{"compound": "the Σ25 (534)[11-2] symmetric tilt grain boundary in bcc Nb", "method": "r2SCAN", "remark": "not checked against measurements", "W_sep (perfect crystal, cleaved on the boundary planes) [J/m2]": 5.08}